Simulation summary

## Zr2Ti2MoC4 (space group Cm), -3% biaxial strain in the (001) plane
PET-MAD-S 1.6 (machine-learned potential) results
energy relative to the unstrained cell: 33.32 meV/atom
mean in-plane stress, positive in tension: -15.07 GPa

## M-niobium(V) oxide, [110] axis strained uniaxially by -2%
r2SCAN+SOC results
energy relative to the unstrained cell: 5.372 meV/atom
uniaxial stress, positive in tension: -6.162 GPa

## V2PdCu (space group P4/mmm), +4.5% shear strain between [001] and [110]
PET-OMat-S (machine-learned potential) results
energy relative to the unstrained cell: 8.892 meV/atom
shear stress: 4.731 GPa

## Pd5Ag2As (space group I4/mmm), -2.25% biaxial strain in the (110) plane
MACE-MPA-0 (machine-learned potential) results
remark: doubtful: it relaxed to a cell whose proportions differ from the given one's by over 8%
energy relative to the unstrained cell: 5.510 meV/atom
mean in-plane stress, positive in tension: -2.209 GPa

## RbTe (space group Pbam, #55), under uniaxial strain of +2.4% in the [100] direction, other dimensions fixed
MACE-MPA-0 (machine-learned potential) results
energy relative to the unstrained cell: 1.066 meV/atom
uniaxial stress, positive in tension: 0.326 GPa

## Sc3Sn3Si2 (space group P-62m), +3.6% shear strain between [1-100] and [11-20]
PET-OMat-S (machine-learned potential) results
energy relative to the unstrained cell: 2.148 meV/atom
shear stress: 0.853 GPa

## rock-salt indium(III) nitride (space group Fm3̄m, #225), (001) plane strained biaxially by -2.4%
SevenNet-l3i5 (machine-learned potential) results
energy relative to the unstrained cell: 14.08 meV/atom
mean in-plane stress, positive in tension: -7.621 GPa

## ordered YSc₀.₅Al₀.₅N₂ (space group C2/m, #12), [010] axis strained uniaxially by +1%
LDA results
energy relative to the unstrained cell: 1.056 meV/atom
uniaxial stress, positive in tension: 2.860 GPa

## ordered In₀.₈Al₀.₂As (space group Cm, #8), (100) plane strained biaxially by +0.75%
MACE-MPA-0 (machine-learned potential) results
energy relative to the unstrained cell: 0.916 meV/atom
mean in-plane stress, positive in tension: 0.692 GPa

## In₄Ag₅Ni (space group C2/m, #12), +2.4% biaxial (001) strain at constant perpendicular cell length
HSEsol results
remark: doubtful
energy relative to the unstrained cell: 11.53 meV/atom

## orthorhombic molybdenum(VI) oxide, (100) plane strained biaxially by +0.8%
rev-vdW-DF2 results
energy relative to the unstrained cell: 1.037 meV/atom
mean in-plane stress, positive in tension: 1.705 GPa

## AlCu₂Ti (space group P6₃/mmc, #194), (0001) plane strained biaxially by -0.75%
EAM (force field) results
energy relative to the unstrained cell: 0.852 meV/atom
mean in-plane stress, positive in tension: -1.232 GPa

## Ta3Rh5 (space group Cmmm), -2.4% biaxial strain in the (010) plane
PET-OMat-S (machine-learned potential) results
energy relative to the unstrained cell: 20.13 meV/atom
mean in-plane stress, positive in tension: -9.071 GPa

## ScY₂LaP₄ (space group Imma, #74), (001) plane strained biaxially by -2.25%
r2SCAN results
energy relative to the unstrained cell: 13.55 meV/atom
mean in-plane stress, positive in tension: -4.277 GPa

## Ni₂RhIr₇ (space group P3m1, #156), [0001] axis strained uniaxially by +1.5%
r2SCAN results
energy relative to the unstrained cell: 3.657 meV/atom
uniaxial stress, positive in tension: 5.672 GPa

## tetradymite-type Sb2SeTe2 (space group R-3m), -3% biaxial strain in the (11-20) plane, other dimensions held
PET-OMAD-S+D3(BJ) (machine-learned potential) results
energy relative to the unstrained cell: 19.45 meV/atom
mean in-plane stress, positive in tension: -4.188 GPa